Zr2PtNiSi2 (space group P21/m) | MACE-MPA-0 (machine-learned potential) | formation energy -1.04 eV/atom
cubic MoAl₂ (space group Fm3̄m) | DFT (LDA) | density of states within about 0.2 eV of the Fermi level 1.275 states/eV per atom | mean Fermi velocity 3.536 10⁵ m/s
trigonal In₂Ge₂O₅ (space group P3̄m1) | HSE06@PBE | calculated band gap 1.10 eV
CdSnS2 (space group P-6m2) | r2SCAN+rVV10 | volume 30.9 Å³/atom
AgNi2Al3 (space group P2/m) | PET-OMat-S (machine-learned potential) | lowest optical phonon at the zone centre (negative if imaginary) 95.91 cm⁻¹
trigonal ScGe₂GaTe₅ (space group P3m1) | DFT (r2SCAN) | density of states within about 0.2 eV of the Fermi level 0.341 states/eV per atom
orthorhombic AuCrSiO₄ (space group Pnma) | PBE+U | lattice constant a 10.79 Å | lattice constant b 5.927 Å | lattice constant c 5.201 Å
tetragonal AlInB₂Sb₄ (space group P4̄m2), +2% (110) biaxial strain | DFT-PBE | lattice constant a 4.067 Å | lattice constant c 24.87 Å | density 5.256 g/cm³ | mean distance to the nearest neighbour 2.484 Å | shortest distance from In to its first shell of neighbours 2.819 Å | longest distance from In to its first shell of neighbours 2.821 Å